Simulation summary

| Compound | Space group | Case | Theory | Remark | Result |
|---|---|---|---|---|---|
| MeCp–SiI3 bond cleavage in adsorbed cyclo[C(CH3)(SiI3)CHCHCHCH] on Si-terminated PtSi(011) (both fragments adsorbed, axes b < a < c) | - | - | RPBE//rev-vdW-DF2 | - | reaction barrier measured from the adsorbed reactant 0.84 eV; E_TS − E(gas-phase reactant) 0.48 eV |
| 5-atom W cluster on a θ-TaN(0001) slab whose next N plane is replaced entirely by NH | - | lowest form found, unreacted with the surface | r²SCAN+rVV10 | this method missed its lab check; a larger cell may hold a lower, longer shape; rests on an intact structure that is metastable against reacting with the surface; the program warned about an electronic state; the slab's magnetism may be an artefact; an idealized termination | average adatom–adatom binding energy per atom of the cluster, isolated-adatom reference (positive = attractive) 0.87 eV; dissociation energy for loss of one atom as an isolated adatom 0.81 eV; ΔE per atom relative to bulk metal 3.13 eV; energy released per atom on forming the adsorbed cluster from free gas-phase atoms (positive if exothermic) 5.23 eV; dissociation energy into adsorbed 3-atom and 2-atom clusters 1.94 eV |
| Al | Fm-3m | free-standing 1.27 nm diameter [100] nanowire, 32 atoms per repeat | PBEsol on rescaled r²SCAN geometries | - | Fermi-level DOS per atom 0.646 states/(eV atom) |
| gaseous Pb(OH)4⁺ | - | doublet, cation of: tetrahydroxolead | ωB97X-D3(BJ) | - | ZPE correction 1.369 eV |
| bare W(110) | - | reaction [C4H7O]* + HfCp(NMe2)3 → NMe2* + [C4H7O]Hf(C5H5)(NMe2)2* (HfCp(NMe2)3 = (cyclopentadienyl)tris(dimethylamido)hafnium) at a full inhibitor layer of butanal (bound by butanal → C4H7O* + ½ H2; 4.0 per nm²), 1.48 nm² cell, gas at 10 Pa | transition-state theory on optB88-vdW//r²SCAN+rVV10 | not checked against measurements; from a constrained structure, not a true saddle; the final products' energy is unknown; with estimated vibrations | base-10 logarithm of the per-site net rate in s⁻¹ at 150 °C, assuming no competing reactions -51.7; base-10 logarithm of the per-site net rate in s⁻¹ at 250 °C, assuming no competing reactions -43.2; base-10 logarithm of the per-site net rate in s⁻¹ at 350 °C, assuming no competing reactions -37.3 |
| underdense amorphous InGaZnO4 of density 5.53 g/cm³ | - | Zn atom (with a share of the trapped electrons; neighbours O at 2.01, 2.05 and 2.14 Å; nearest metal Ga at 2.42 Å; 3.24 Å from the defect) at interstitial H (charge -1; as a hydroxyl; nearest metals Zn at 2.4 Å, Zn at 2.6 Å, In at 2.8 Å, Zn at 3.2 Å and In at 3.3 Å) | HSE06 on r²SCAN geometries | such values missed their lab check; a learned potential made the glass; metals trap two of the electrons, and in HSE06 such forms are almost never as stable as charge +1; the sign means little, as η is near 1 | C_Q (e²qQ/h) of ⁶⁷Zn -28.8 MHz; η (EFG) 0.85 |
| amorphous In-Zn oxide (In:Zn = 1:2) | - | nearest metal to an H on metal at interstitial H (charge -1) | LAK on r²SCAN geometries | such values missed their lab check; a learned potential made the glass; some sites may ionize in a larger cell; some sites aren't minima in HSE06; some sites include a lasting rearrangement of the glass; most sites probably have a lower form | mean absolute ⁶⁷Zn NQCC (C_Q) across 7 sites where that atom is Zn 20.9 MHz; min abs(C_Q) of ⁶⁷Zn over 7 sites where the atom is Zn 16.4 MHz; maximum magnitude of the ⁶⁷Zn quadrupolar coupling constant C_Q over 7 sites where that atom is Zn 29.1 MHz; 1σ dispersion in the magnitude of C_Q (e²qQ/h) for ⁶⁷Zn over 7 zinc sites 4.4 MHz |
| the aqueous cleavage of the Si-Si bond of Si(SiH3)2(OH)-SiH3 (a cluster model of silicon) by F⁻ | - | 2 further explicit waters, etchant at 1 mol/L, associative path | ωB97M-V/C-PCM//B3LYP-D4 | this method missed its lab check | Gibbs energy of activation at 25 °C taken as the largest increase from the reactants or any preceding minimum 40.0 kJ mol⁻¹; log10 of the reaction rate per bond in 1/s from the Eyring equation at 25 °C with 1 M etchant 5.8 |